DFT results

According to hybrid DFT (HSE06), SrCdNi<sub>6</sub>O<sub>8</sub> [Pm-3, cubic] (remark: doubtful: it includes the strain energy of another functional's geometry) has an energy of mixing from CdNi3O4 and SrNi3O4 in the Pm-3n structure of -5.690 meV/atom.